Calculated properties

Sr2PdH4 (I4/mmm); hybrid DFT (HSE06); density 4.480 g/cm^3; mean NN distance 2.094 Å; unit-cell parameter a 3.828 Å; unit-cell edge length c 14.45 Å; average distance from the Pd site to its 2 nearest neighbors 1.667 Å
Au7Ni2 (P-31m, trigonal); DFT (r2SCAN); density 17.16 g/cm^3; mean NN distance 2.724 Å; unit-cell parameter a 4.960 Å; unit-cell edge length c 6.797 Å; average distance from the Ni site to its 12 nearest neighbors 2.791 Å
MgHg4S4Se (Imm2, orthorhombic); DFT (PBEsol); density 6.725 g/cm^3; mean NN distance 2.532 Å; unit-cell parameter a 4.183 Å; lattice constant b 4.186 Å; unit-cell edge length c 29.16 Å; average distance from the Hg site to its 4 nearest neighbors 2.575 Å
TiZrCoSi2 (C2/m, monoclinic); DFT (r2SCAN); density 5.710 g/cm^3; mean NN distance 2.410 Å; unit-cell parameter a 9.812 Å; lattice constant b 3.731 Å; unit-cell edge length c 9.134 Å; lattice angle β of the conventional cell 117.8 °
Mo3IrN (Pm-3m, cubic); DFT (PBEsol); density 12.40 g/cm^3; mean NN distance 2.190 Å; unit-cell parameter a 4.044 Å; average distance from the Mo site to its 2 nearest neighbors 2.022 Å
CdOsBr6 (R-3, rhombohedral); DFT (r2SCAN); density 6.000 g/cm^3; mean NN distance 2.524 Å; unit-cell parameter a 6.523 Å; unit-cell edge length c 17.62 Å; mean radius of the first coordination shell around the bromine site 2.484 Å
Zr3Ta3Si4 (Amm2); DFT (r2SCAN); density 9.039 g/cm^3; mean NN distance 2.566 Å; unit-cell parameter a 3.677 Å; lattice constant b 9.666 Å; unit-cell edge length c 9.602 Å; average distance from the Zr site to its 6 nearest neighbors 2.744 Å
Hg3S2Se (P-4m2), P-4m2 order with 44% unlike pairs; DFT (r2SCAN); density 7.548 g/cm^3; mean NN distance 2.594 Å; unit-cell parameter a 4.261 Å; unit-cell edge length c 18.05 Å
MoNbSeTe3 (P3m1, trigonal); rVV10; density 6.892 g/cm^3; mean NN distance 2.736 Å; unit-cell parameter a 3.612 Å; unit-cell edge length c 27.75 Å; average distance from the Nb site to its 6 nearest neighbors 2.741 Å
Cr2RhPt (Cmmm); DFT (r2SCAN) (remark: not the ground state; doubtful); density 12.89 g/cm^3; mean NN distance 2.622 Å; unit-cell parameter a 5.247 Å; lattice constant b 7.530 Å; unit-cell edge length c 2.622 Å; average distance from the Cr site to its 12 nearest neighbors 2.636 Å
Zn3PbTe4 (Pm-3m, cubic); DFT (r2SCAN); density 7.136 g/cm^3; mean NN distance 2.984 Å; unit-cell parameter a 5.969 Å; average distance from the Zn site to its 6 nearest neighbors 2.984 Å
TiFe5Co3 (Imm2); DFT (r2SCAN) (remark: doubtful); density 7.798 g/cm^3; mean NN distance 2.450 Å; unit-cell parameter a 2.911 Å; lattice constant b 8.529 Å; unit-cell edge length c 8.644 Å; average distance from the Fe site to its 12 nearest neighbors 2.613 Å
Ni4Al5 (P-1, triclinic); DFT (r2SCAN); density 5.534 g/cm^3; mean NN distance 2.409 Å; unit-cell parameter a 4.123 Å; lattice constant b 4.630 Å; unit-cell edge length c 6.347 Å; average distance from the Ni site to its 12 nearest neighbors 2.616 Å
Cd2STe (R3m, rhombohedral); DFT (PBEsol); density 5.449 g/cm^3; mean NN distance 2.599 Å; unit-cell parameter a 4.352 Å; unit-cell edge length c 21.43 Å; average distance from the Cd site to its 4 nearest neighbors 2.676 Å
cubic perovskite barium titanate; DFT (PBEsol); density 6.189 g/cm^3; mean NN distance 2.149 Å; unit-cell parameter a 3.970 Å; average distance from the Ti site to its 6 nearest neighbors 1.985 Å; vs experiment: density = 6.02 g/cm³ (cubic), a = 4.01 Å (cubic, above 120 C)
Sb5Ga3N4As4 (R3m); DFT (r2SCAN); density 5.434 g/cm^3; mean NN distance 2.325 Å; unit-cell parameter a 3.842 Å; unit-cell edge length c 84.17 Å; mean radius of the first coordination shell around the antimony site 2.442 Å
Hf3Te2Se (C2/m, monoclinic); r2SCAN+D3(BJ); density 10.30 g/cm^3; mean NN distance 2.788 Å; unit-cell parameter a 15.43 Å; lattice constant b 5.139 Å; lattice angle β of the conventional cell 90.26 °; average distance from the Hf site to its 9 nearest neighbors 2.984 Å
germanium ditelluride (P6_3mc, hexagonal); r2SCAN+rVV10; density 6.650 g/cm^3; mean NN distance 2.860 Å; unit-cell parameter a 4.051 Å; unit-cell edge length c 11.52 Å; average distance from the Ge site to its 6 nearest neighbors 2.870 Å
Se3S (C2), C2 order with 50% unlike pairs; HSE06+D3; density 3.583 g/cm^3; mean NN distance 2.193 Å; unit-cell parameter a 13.35 Å; lattice constant b 5.601 Å; unit-cell edge length c 8.780 Å; lattice angle β of the conventional cell 130.5 °
TaCo2 (I4/mmm); DFT (r2SCAN); density 12.45 g/cm^3; mean NN distance 2.558 Å; unit-cell parameter a 3.056 Å; unit-cell edge length c 8.534 Å; average distance from the Co site to its 12 nearest neighbors 2.703 Å; vs experiment: TaCo2 (α, MgZn2 type, P63/mmc): density = 12.73 g/cm³ (X-ray density, X-ray diffraction)
B20 PtAl (P213), -2.4% uniaxial strain along [001]; DFT (r2SCAN); density 12.82 g/cm^3; mean NN distance 2.557 Å; shortest Pt nearest-neighbour distance 2.557 Å; distance from platinum to the furthest atom in its first coordination sphere 2.629 Å; mean strain normal to the load axis 0.784 %; vs experiment: unstrained PtAl (P213): density = 12.8 g/cm³ (X-ray)
Li5SbO4 (C2/m); DFT (r2SCAN); density 3.329 g/cm^3; mean NN distance 1.981 Å; unit-cell parameter a 4.756 Å; lattice constant b 9.953 Å; unit-cell edge length c 4.724 Å; lattice angle β of the conventional cell 100.4 °
CoNiCl6 (P-31m, trigonal); r2SCAN+rVV10; density 3.228 g/cm^3; mean NN distance 2.242 Å; unit-cell parameter a 5.899 Å; unit-cell edge length c 5.638 Å; average distance from the Co site to its 6 nearest neighbors 2.235 Å
MgFe2O3 (Immm, orthorhombic); DFT (r2SCAN); density 5.349 g/cm^3; mean NN distance 2.084 Å; unit-cell parameter a 2.967 Å; lattice constant b 4.199 Å; unit-cell edge length c 9.171 Å; average distance from the Fe site to its 4 nearest neighbors 2.129 Å